Calculated properties

| crystal | space group | case | functional | remark | result |
|---|---|---|---|---|---|
| A15 Nb3In | - | external pressure of 3 GPa | HSE06 | doubtful: differences from other cells or methods may come from unequal k-meshes, smearings or other settings | D(E) averaged from about 0.2 eV below to about 0.2 eV above EF 1.225 states/eV per atom |
| Ti6BSi2 | P-62m | - | OFR2 | - | D(E) averaged from about 0.2 eV below to about 0.2 eV above EF 0.670 states/eV per atom |
| LaPt2GaGe | I4mm | - | OFR2 | - | D(E) averaged from about 0.2 eV below to about 0.2 eV above EF 0.725 states/eV per atom |
| aluminum cobalt germanide (AlCo3Ge2) | P6/mmm, #191 | in the SnCo3Ge2 lattice | PBEsol | - | D(E) averaged from about 0.2 eV below to about 0.2 eV above EF 0.775 states/eV per atom; spin polarisation near the Fermi level -17.88 %; maximum local spin moment 0.080 μ_B |
| ordered InTe0.5S0.5 | R3m, #160 | - | r²SCAN | - | D(E) averaged from about 0.2 eV below to about 0.2 eV above EF 0.159 states/eV per atom; average vF 6.048 10⁵ m/s |
| intermetallic MoCu3 | Pm-3m, #221 | - | r²SCAN | not the ground state | D(E) averaged from about 0.2 eV below to about 0.2 eV above EF 1.179 states/eV per atom; average vF 1.971 10⁵ m/s; spin polarisation near the Fermi level -71.94 %; maximum local spin moment 1.413 μ_B |
| B2 NiMn | - | uniaxially strained by -1.6% along [110] | LDA | - | D(E) averaged from about 0.2 eV below to about 0.2 eV above EF 0.777 states/eV per atom; average vF 3.312 10⁵ m/s; spin polarisation near the Fermi level -62.21 %; maximum local spin moment 3.340 μ_B; strain energy Es 0.260 meV/atom; stress along the uniaxial loading direction (positive for tension) -1.477 GPa |
| CuSnAsSe | R3m, #160 | in the CuGeAsSe lattice | PBEsol | - | D(E) averaged from about 0.2 eV below to about 0.2 eV above EF 0.082 states/eV per atom |
| Ba2TaO4 | I4/mmm | at 2 GPa | HSE06 | - | D(E) averaged from about 0.2 eV below to about 0.2 eV above EF 0.236 states/eV per atom |
| Pt3Al | Pm-3m | +0.8% biaxial strain in the (110) plane | WC | - | D(E) averaged from about 0.2 eV below to about 0.2 eV above EF 0.678 states/eV per atom; average vF 3.811 10⁵ m/s |
| InGa3AsSb3 | Cm, #8 | external pressure of 1.5 GPa | r2SCAN+SOC | - | D(E) averaged from about 0.2 eV below to about 0.2 eV above EF 0.365 states/eV per atom |
| intermetallic NbRhAg2 | P4/mmm, #123 | in the NbRhCo2 lattice | r²SCAN | - | D(E) averaged from about 0.2 eV below to about 0.2 eV above EF 0.943 states/eV per atom; average vF 3.452 10⁵ m/s |